According to ωB97X-D3(BJ), gaseous SO2F2⁺ (doublet, cation of: sulfuryl fluoride) has a ∠O–S–O of 107 deg.